First-principles data

r2SCAN+rVV10 gives Tl3InTeSe3 (Cm) a magnetic moment of 0.00 μB/atom. r2SCAN predicts that NaGeSi<sub>2</sub>As<sub>3</sub> (P6<sub>3</sub>, #173) has a magnetic moment of 0.00 μB/atom. r2SCAN gives YRh<sub>4</sub>Cd (F-43m, #216) a magnetic moment of 0.00 μB/atom. r2SCAN gives Mg<sub>6</sub>NbO<sub>8</sub> (Pmma, #51) a magnetic moment of 0.00 μB/atom. r2SCAN predicts that Zr<sub>2</sub>V<sub>3</sub>Ni (R-3m, #166) (remark: the magnetic order is undecided) has a magnetic moment of 0.00 μB/atom. r2SCAN gives ZnCo3Te4 (P-43m) a magnetic moment of 0.00 μB/atom. r2SCAN predicts that TiTa3C2N2 (R-3m) has a magnetic moment of 0.00 μB/atom. HSE06 predicts that In<sub>2</sub>TeO<sub>6</sub> (P321, #150) has a magnetic moment of 0.00 μB/atom. r2SCAN+rVV10 predicts that AgTe<sub>2</sub> (P-3m1, #164) has a magnetic moment of 0.00 μB/atom. PBEsol gives rock-salt ScS (Fm-3m) a magnetic moment of 0.00 μB/atom. r2SCAN+rVV10 gives MgGa2Se4 (R-3m) a magnetic moment of 0.00 μB/atom. r2SCAN+rVV10 gives Hg<sub>2</sub>Mo<sub>2</sub>As<sub>3</sub>PSe<sub>4</sub> (Pm, #6) a magnetic moment of 0.00 μB/atom.